Computed values

[r2SCAN+rVV10] Pd substitutional at the S site of freestanding single-layer 2H-MoS2 (remark: a lower bound, as the guest's own compounds aren't counted; not checked against measurements): formation energy of the neutral defect, Mo-rich, relative to face-centred cubic Pd = 1.46 eV, formation energy of the neutral defect, S-rich, relative to face-centred cubic Pd = 2.84 eV